Simulation summary

Within evGW@r2SCAN, selenium at the oxygen position (site 3 of 3) in KLaO₆Ti₂ (space group Amm2, orthorhombic) (1/24 substitution) is found to have a calculated largest gap near EF of 4.162 eV and a calculated gap between the highest occupied and lowest unoccupied levels of 4.162 eV.

Within GAM, the (10-10) surface of Pt₂RuSc₃ (space group P-3m1, trigonal) (thickness t = 15.8 Å) is found to have a density of states N(E) averaged over approximately EF ± 0.2 eV of 0.599 states/eV per atom.

ordered ScNbFeSi₁.₅Ge₀.₅ (space group Cm, monoclinic) was studied in hybrid DFT (HSE06), where its density of states N(E) averaged over approximately EF ± 0.4 eV equals 0.507 states/eV per atom.

Ba2In5Ga3 (space group C222) was studied in DFT (r2SCAN), where its lattice parameter a equals 6.828 Å, its lattice constant b equals 6.837 Å and its lattice parameter c equals 11.64 Å.

Within r2SCAN+SOC, B₂CaCo₃ (space group P6/mmm, hexagonal) is found to have a density of states N(E) averaged over approximately EF ± 0.4 eV of 0.376 states/eV per atom.

Within r2SCAN+D3(BJ), Hg substituting for Ga (site 5 of 6) in Ga6NP3As2 (space group Pm) (1 in 12) is found to have a calculated largest gap near EF of 0.310 eV and a calculated gap between the highest occupied and lowest unoccupied levels of 0.000 eV.

Within DFT (r2SCAN), tetragonal calcium chloride is found to have a calculated band gap of 5.92 eV. In the lab, CaCl2 (Pnnm) shows a band gap of 10.5 eV (single crystal, XPS and quantum yield).

The (100) surface of Ca₂MgPt₂ (space group Immm, orthorhombic) (thickness t = 8.6 Å) was studied in DFT (PBEsol), where its WF equals 3.30 eV.

Within DFT (PBEsol), the (100) surface of B₂CoLaRu (space group I-4m2, tetragonal) (thickness t = 5.6 Å) is found to have an E_surf of 2.42 J/m^2.

Barium at the hafnium position in scheelite-type hafnium germanate (1/4 substitution) was studied in DFT (r2SCAN), where its lattice parameter a equals 4.934 Å, its lattice parameter c equals 11.15 Å, its average distance from the impurity site to the 8 nearest atoms equals 2.557 Å and its ΔV_atom/V_atom equals 9.482 %.

Within DFT (r2SCAN), hafnium at the zirconium position in AlPd₉Zr₂ (space group P4/mmm, tetragonal) (1/4 substitution) is found to have a substitutional energy of -0.13 eV.

Within hybrid DFT (HSE06), the (110) surface of CsFI (space group I4/mmm, tetragonal) (thickness t = 12.3 Å) is found to have a calculated minimum direct band gap of 3.305 eV.

Within DFT (r2SCAN), a neutral aluminum monovacancy in ordered Nb₃Al₀.₅Ga₀.₅ (space group Pm-3, cubic) (supercell size: 32 atoms) is found to have an average outward displacement of the defect's nearest neighbors of 0.017 Å and a maximum host-atom displacement of 0.026 Å.

Within DFT (r2SCAN), a neutral As interstitial in Al2PAs (space group P3m1) (64-atom cell) is found to have a maximum host-atom displacement of 1.399 Å.

The (001) surface of MoCo5Pt6 (space group Immm) (17.0 Å film) was studied in DFT (PBEsol), where its E_surf equals 2.54 J/m^2.

Within DFT (LDA), As substituting for Se in Cu2HfS2Se (space group P-1) (1 in 4) (remark: doubtful: it includes the strain energy of another functional's geometry) is found to have a substitutional energy of 1.17 eV.

Within optB86b-vdW, a 2D form of Mo₂Nb₂O₁₁ (space group R-3m, rhombohedral) (number of layers: 2) is found to have an ionization potential of 8.87 eV.

Within Hartree-Fock, a neutral tungsten monovacancy (site 2 of 2) in Mn₃O₆W (space group R-3, rhombohedral) (supercell size: 40 atoms) (remark: not the ground state) is found to have a calculated largest gap near EF of 10.71 eV and a calculated gap between the highest occupied and lowest unoccupied levels of 10.71 eV.

The (100) surface of AgNbRb₂S₄ (space group Fddd, orthorhombic) (thickness t = 5.8 Å) was studied in hybrid DFT (HSE06), where its calculated minimum direct band gap equals 1.082 eV.

A neutral Pt vacancy (site 1 of 4) in Pt9AuCu2 (space group P4/mmm) (48-atom cell) was studied in DFT (PBEsol), where its density of states N(E) averaged over approximately EF ± 0.4 eV equals 0.914 states/eV per atom.

Bi₂InO₆Y (space group Pc, monoclinic) was studied in DFT (PBEsol), where its median optical transition energy equals 5.952 eV and its energy of mixing ΔE_mix (reference states: BiInO₃ and BiYO₃, both in space group Pna21) equals 4.355 meV per atom.

Within TASK, the (11-20) surface of H₆IrLiRb₂ (space group P-3m1, trigonal) (thickness t = 11.8 Å) is found to have an ionization potential of 3.88 eV.

LiH4AsCO3 (space group P21/c) was studied in SCAN+rVV10, where its calculated band gap equals 4.99 eV.

The (10-10) surface of MgN₂V (space group R-3m, rhombohedral) (thickness t = 5.8 Å) was studied in r2SCAN+D3(BJ)-ATM, where its WF equals 4.06 eV.

Within DFT (LDA), In substituting for Ga in NiGaSn (space group F-43m) (1 in 8) is found to have a density of states N(E) averaged over approximately EF ± 0.4 eV of 0.376 states/eV per atom.

Within DFT (r2SCAN), Ta2NbW6Al3 (space group Immm) (remark: doubtful: the cell and its end members may not have kept one structure) is found to have an energy of mixing ΔE_mix (reference states: TaW₂Al and NbW₂Al, both in space group Fm-3m) of -1.099 meV per atom.

The (11-20) surface of FeV₂ (space group P-3m1, trigonal) (thickness t = 8.1 Å) was studied in r2SCAN+rVV10, where its WF equals 4.82 eV.

Within DFT (PBEsol), the (100) surface of CaFeNiSi₂ (space group I-4m2, tetragonal) (thickness t = 5.8 Å) is found to have a density of states N(E) averaged over approximately EF ± 0.2 eV of 0.617 states/eV per atom, a spin polarization P close to the Fermi level of -21.09 % and a largest single-site spin moment (m_max) of 1.692 μB.

Silver at the bismuth position in BiSbZr₆ (space group Pm-3, cubic) (1/4 substitution) was studied in PET-OMat-S (machine-learned potential), where its substitutional energy equals 0.65 eV.

Bismuth at the niobium position in NbS (niobium monosulfide) (space group P3m1, trigonal) (1/18 substitution) was studied in hybrid DFT (HSE06), where its density of states N(E) averaged over approximately EF ± 0.4 eV equals 0.506 states/eV per atom.

Within hybrid DFT (HSE06), ordered Ga₀.₅Al₀.₅P₀.₇₅As₀.₂₅ (space group Cmm2, orthorhombic) is found to have a calculated largest gap near EF of 1.973 eV and a calculated gap between the highest occupied and lowest unoccupied levels of 1.973 eV.

A neutral germanium monovacancy in Al₄Ge₂RhY (space group R-3m, rhombohedral) (supercell size: 32 atoms) was studied in DFT (PBEsol), where its density of states N(E) averaged over approximately EF ± 0.4 eV equals 0.312 states/eV per atom.